Calculated properties

Crystal, Space group, Case, Theory, Largest atomic shift in the host crystal [Å]
KVS2O8, C2/m, "neutral vanadium self-interstitial, 36 atoms per supercell", DFT (r2SCAN), 0.452
Ca3FeN3, P6_3/m, "neutral Ca self-interstitial, 28 atoms per supercell", DFT (r2SCAN), 0.295